Calculated properties

With rev-vdW-DF2, we obtain for the band of the antisymmetric Hf-O stretch of O bonded to two Al and Hf (mixed with the bend of OH bonded to two Al; skeletal bend at Al bonded to six O; the lower in wavenumber of 2 such; one mode per cell) at the reacting site after the step O-H* + (O)2HfCl2* → (O)3HfCl* + HCl (earlier: HfCl4 binds at O-H and loses Cl as HCl, then the grafted group loses Cl as HCl to another O-H) on hydroxyl-terminated α-Al<sub>2</sub>O<sub>3</sub>(0001) (15.3 μ-OH/nm²) (supercell cross-section 1.4 nm²) (remark: not checked against measurements; the product may have lower forms; less sure, as it couples to atoms that were held) an infrared intensity I<sub>⊥</sub> (per cell, field perpendicular to the surface plane) of 0.0 km/mol.
With hybrid DFT (HSE06), we obtain for Ca and Ti co-doped wurtzite Al<sub>0.67</sub>Sc<sub>0.33</sub>N (8.33% and 8.33% of cation sites, respectively) (0 GPa, Al<sub>24</sub>Sc<sub>16</sub>Ti<sub>4</sub>Ca<sub>4</sub>N<sub>48</sub> quasirandom supercell, single configuration, one polar domain) (remark: the same calculation in r2SCAN+rVV10 missed its lab check; uncertain, as one strain is very soft; functionals disagree widely) a d<sub>33</sub> of 39.4 pm/V.
Calculations on gaseous imidazole with binary-encounter-Bethe (BEB) theory on G0W0 levels//ωB97X-D3(BJ) (remark: not checked against measurements) yield a total ionisation cross section σ<sub>ion</sub> for 10 eV electrons of 0.166 Å², a total ionisation cross section σ<sub>ion</sub> for 12 eV electrons of 0.798 Å², a total ionisation cross section σ<sub>ion</sub> for 15 eV electrons of 1.83 Å², a total ionisation cross section σ<sub>ion</sub> for 20 eV electrons of 3.98 Å², a total ionisation cross section σ<sub>ion</sub> for 30 eV electrons of 7.35 Å² and a total ionisation cross section σ<sub>ion</sub> for 50 eV electrons of 10.3 Å².
With ωB97X-D3(BJ), we obtain for the transition state of the gas-phase protolysis Ni(CH2CHCH2)Cp + CH3SH → Ni(CH2CHCH2)(CH3S) + CpH (along the singlet reaction coordinate) a breaking Ni–C bond length of 2.20 Å, a MBO of the breaking Ni–C bond of 0.65, a breaking H–S bond length of 1.72 Å, a MBO of the breaking H–S bond of 0.41, a d(Ni–S) of the forming bond of 2.19 Å and a Mayer bond index for the forming Ni-S bond of 0.72.
Calculations on the reaction Si2Cl6 → SiCl3* + SiCl3* (dissociative adsorption; SiCl3 = trichlorosilyl) on bare Cu2O(111) (slab area 1.24 nm² per cell) with rev-vdW-DF2//r2SCAN+rVV10 (remark: not checked against measurements; other bonds change too) yield a final-state energy referenced to the separated reactants of -2.69 eV.
Calculations on CH<sub>3</sub>OH* decomposition to CH<sub>3</sub>O* + H* over Ru(10-15) in the presence of coadsorbed ethylcyclopentadienyl (EtCp) at 1.8 nm⁻² (cell cross-section 1.69 nm^2) with harmonic transition-state theory on r2SCAN+rVV10//rev-vdW-DF2 (remark: the same calculation in rev-vdW-DF2 missed its lab check on clean surfaces' barriers) yield a log10 k<sub>fwd</sub> (s⁻¹) at 200 °C of 9.6, a log10 k<sub>fwd</sub> (s⁻¹) at 300 °C of 10.2, a log10 k<sub>fwd</sub> (s⁻¹) at 400 °C of 10.6 and a log10(k<sub>rev</sub>/s⁻¹) at 300 °C, per site at unit coverages of -1.1.
With ωB97M-V/SMD//B3LYP-D4, we obtain for INT1 for the aqueous HF<sub>2</sub>⁻ cleavage of Si-Si in Si(SiH<sub>3</sub>)F<sub>2</sub>-SiH<sub>3</sub> (cluster model of silicon) (6 further explicit waters, etchant at 1 mol/L, associative path; at this point: adduct) a Si(central)–Si(leaving) Wiberg index of 0.92, an IAO partial charge of the central Si of 1.20 e and a q<sub>IAO</sub>(leaving Si) of 0.32 e.
Calculations on the band of the bend of CH bonded to two C and Ir (the 4th highest in wavenumber of 8 such; one mode per cell) at the reacting site after the step O-H* + Ir(EtCp)(cod) → O-Ir(cod)* + EtCpH (cod = 1,5-cyclooctadiene) on low-cristobalite SiO<sub>2</sub>(101) (single-silanol coverage: 4.9 nm⁻²) (supercell cross-section 1.6 nm²) with r2SCAN+rVV10 (remark: such values missed their lab check in r2SCAN+rVV10; the product may have lower forms) yield a band position (harmonic approximation) of 1029 1/cm.
With DFT-LDA, we obtain for Mn at the Σ9 (221)[1-10] symmetric tilt grain boundary in fcc Rh (substitutional at Rh site, 4.62 solute atoms/nm²) a local magnetic moment on the Mn solute of 2.75 μB.
Calculations on ethylcyclopentadienyl on the Ir(100) surface (cell cross-section 1.86 nm^2) with optB88-vdW//rev-vdW-DF2 (remark: not checked against measurements) yield a mean formation energy per adsorbate at 0.5 per nm², against CH<sub>4</sub>(g) and H<sub>2</sub>(g) of 3.96 eV, a mean formation energy per adsorbate at 1.1 per nm², against CH<sub>4</sub>(g) and H<sub>2</sub>(g) of 4.01 eV, a mean formation energy per adsorbate at 1.6 per nm², against CH<sub>4</sub>(g) and H<sub>2</sub>(g) of 4.03 eV, a mean formation energy per adsorbate at 2.1 per nm², against CH<sub>4</sub>(g) and H<sub>2</sub>(g) of 4.06 eV and a mean formation energy per adsorbate at 2.7 per nm², against CH<sub>4</sub>(g) and H<sub>2</sub>(g) of 4.17 eV.
Calculations on the etch step (*Si)2GeH2 → the surface without it + GeH2(g) (GeH2 leaving; once the site has reacted with 1 H2) on Si0.5Ge0.5(100)-(2×1), with one H on each dimer atom (at the Ge that starts bonded to H at 1.53, H at 1.54, Si at 2.39 and Si at 2.40 Å, whose 2.40 Å bond breaks, whose 2.39 Å bond breaks, 1.22 nm² cell) with HSE06-D3(BJ)//r2SCAN+rVV10 (remark: its k-points omit Γ, so the gap may be too wide; one random arrangement of the alloy) yield a theoretical energy gap E<sub>g</sub> of the thin slab with its surface states prior to the reaction of 2.12 eV, a slab HOMO energy vs. vacuum before the reaction step of -5.26 eV, a slab LUMO energy vs. vacuum before the reaction step of -3.15 eV, a theoretical thin-slab band gap including surface states after the reaction step and removal of any gaseous product of 1.04 eV, a position of the slab's highest occupied electronic level after the step and loss of any gaseous product (vacuum level set to zero) of -5.34 eV and a lowest unoccupied orbital energy ε<sub>LUMO</sub> of the slab relative to E<sub>vac</sub> (post-step, any volatile product removed) of -4.31 eV.
Calculations on a single Hf atom inserted into an amorphous SiN:H network with 20 at.% H (defect charge 0, ensemble average over cells) with DFT (r2SCAN) (remark: not checked against measurements; the glass is a bond-switching model; a saddle is unconfirmed; a lower path may be missing; charge or spin leaves the guest in some cells; an electronic state is unsure; the glass settles at the lowest site, which raises the barrier) yield an overall barrier to travel 10 Å from the most stable position of 6.43 eV.
With ωB97M-V//r2SCAN+rVV10, we obtain for the reaction AsH2C(CH3)3(g) + CH3* → AsHC(CH3)3* + CH4(g) (exchange with a surface group; the molecule's H atom bonds to the surface group's C atom, and the rest of the molecule stays on the surface) at a surface Ga atom on otherwise clean GaAs(110) surface (neighbouring As atom carrying H, lateral cell area 1.35 nm²) (remark: not checked against measurements) an E<sub>ads</sub> of the unreacted molecule (negative = bound) of -1.14 eV, a reaction energy ΔE, separated reactants → separated products of -0.88 eV, a reaction energy for the lowest-energy site found, between separated reactants and separated products of -0.96 eV, a ΔE<sub>rxn</sub> from the separated reactants to the adsorbed products, prior to desorption of -1.14 eV and an E<sub>des</sub> of the gaseous product of 0.26 eV.
Calculations on tetragonal (P42/nmc) Hf0.25Zr0.75O2 with Sr on 6.25% of the cation sites and compensating vacancies on 3.12% of the O sites (stress-free, one quasi-random Zr23Hf7Sr2O62 cell) with DFT (r2SCAN) (remark: not checked against measurements; the tetragonal cell is distorted, and is tetragonal only on average; nearer to cubic than to tetragonal) yield a min(a<sub>pc</sub>, b<sub>pc</sub>, c<sub>pc</sub>) of 5.137 Å, a middle pseudocubic lattice parameter of 5.147 Å and a longest pseudocubic lattice constant of 5.168 Å.
With ωB97X-D3(BJ), we obtain for gaseous Zr(N(CH3)2)3(CH3) a μ<sub>tot</sub> of 1.41 D.
With PBEsol ΔSCF on r2SCAN+rVV10 geometries, we obtain for an O atom (bonded to H and O, and to Cu of the surface; one of 2 alike) of intact adsorbed H2O2 on clean (100) surface of copper (surface concentration Γ = 0.99 nm⁻²) (remark: at best metastable, as a reacted form is lower) an E<sub>B</sub>(O 1s) (E<sub>F</sub> = 0, calibrated to one experimental line) of 532.31 eV.
With hybrid DFT (HSE06), we obtain for V_Ga near the interface of Al<sub>2</sub>O<sub>3</sub> with the (110) face of In<sub>0.5</sub>Ga<sub>0.5</sub>As (9.1 Å toward the In<sub>0.5</sub>Ga<sub>0.5</sub>As interior from interface 2, at the lower (110) face of In<sub>0.5</sub>Ga<sub>0.5</sub>As against Al<sub>2</sub>O<sub>3</sub>, 4 As neighbour shell) (remark: one site in one model; one charge is only metastable; the defect moves or rebonds away from this site; this method missed its lab check; includes rebonding) a vertical charge transition level above the In<sub>0.5</sub>Ga<sub>0.5</sub>As VBM (charge 0 → -1) of 1.08 eV, a structural relaxation energy after vertical charging, q = 0 to q = -1 of 0.50 eV and a mass-weighted displacement ΔQ between charge states 0 and -1 of 24.5 amu^½ Å.
With B3LYP-D4/C-PCM, we obtain for the aqueous oxidation of the Si-Si bond of Si(AsH2)(SiH3)(OH)-SiH3 (a cluster model of silicon with arsenic) by H2O2 (3 extra explicit H2O, [etchant] = 1 M, multistep oxidation pathway) (remark: this method missed its lab check) a free energy difference at 25 °C between the two points that fix the ωB97M-V barrier (upper minus lower) of 84.5 kJ mol⁻¹.
Calculations on Li on Ga's site next to Mg on Ga's site in wurtzite GaN (P63mc) (charge -1, spin 1, about Cs symmetry, nucleus: Li with 4 N at 1.93 to 2.27 Å, part of the defect, 2.19 Å from the atom with the most spin) with DD-PBE0 on HSE06 geometries yield an a<sub>iso</sub>(⁷Li) of -4.09 MHz, a lithium-7 axial hyperfine parameter (A∥ − a<sub>iso</sub>)/2 of -1.61 MHz, a quadrupole coupling constant χ(⁷Li) of 0.35 MHz and a Voronoi spin population of the atom of 0.064 electrons.
Calculations on an ordered monolayer of the silanetriol C11H27NO3Si (O-H* + R-Si(OH)3 → O-Si(OH)2R* + H2O, R = 11-aminoundecyl) on β-Si3N4(0001) with 6.0 OH and 6.0 NH per nm² (4 molecules per nm², 2 per cell) with rev-vdW-DF2 (remark: this kind of calculation missed its lab check; the silanes aren't cross-linked) yield a d<sub>SAM</sub> (top uncoated-surface atom to top adsorbate atom, excl. H) of 12.9 Å.
With DFT (r2SCAN), we obtain for an Ar<sub>i</sub> center in tungsten monocarbide (P-6m2, No. 187) (a further low-energy defect structure, host C dislodged to an off-lattice position by Ar taking its site, 6 W and 3 C around the Ar atom, which lies 0.43 Å from the closest ideal C site) (remark: rough, from a coarse k-mesh) a relaxation volume ΔV<sub>rel</sub> of 15.2 Å^3.
Calculations on Si-site vanadium neighboring Si-site Sc in 4H-carborundum (P6<sub>3</sub>mc, No. 186) (4H polytype, charge +1, spin 1/2, on the quasi-cubic site of Si and the quasi-cubic site of Si, about C1 symmetry, nucleus: Sc with 5 C at 2.08 to 2.94 Å, part of the defect, 2.17 Å from the atom with the most spin) with r2SCAN on HSE06 geometries (remark: not checked against measurements) yield a ⁴⁵Sc quadrupolar coupling constant C<sub>Q</sub> of -12.0 MHz.
With r2SCAN with a full core hole, we obtain for an O atom (neighbours In at 2.06 Å (which has 5 O), In at 2.14 Å (5 O), In at 2.36 Å (6 O), In at 2.42 Å (6 O); 3.62 Å from the defect) at an O vacancy (charge +2; the missing O was bonded to 4 In; nearest metals In at 2.1 Å, In at 2.2 Å, In at 2.4 Å, In at 2.6 Å and In at 3.5 Å) in In-Ga-O in the amorphous phase (In:Ga at. ratio 3:1) (remark: such values missed their lab check; a learned potential made the glass; the structure isn't a minimum in HSE06) a defect-induced shift of the same atom's O K-edge onset of -0.08 eV and a shift in the center of gravity of the O K-edge absorption relative to the same atom without the defect of -0.24 eV.
Calculations on one He atom on free-standing monolayer 1H-MoS2 with a hole of one ring (three Mo and three S columns) with transition-state theory on r2SCAN+rVV10 (remark: not checked against measurements; the empty sheet may be in a higher spin state; rough, by a factor of ten or more; no tunnelling) yield a log10(rate/s⁻¹) for single-pore barrier crossing from the gas (p = 1 bar, T = 25 °C) of 7.1, a log10 of the permeation rate prefactor (s⁻¹ per pore, from the gas phase at 1 bar, 25 °C) of 7.6, a log10(rate/s⁻¹) for single-pore barrier crossing from the gas (p = 1 bar, T = 400 °C) of 7.6 and a log10 of the permeation rate prefactor (s⁻¹ per pore, from the gas phase at 1 bar, 400 °C) of 7.8.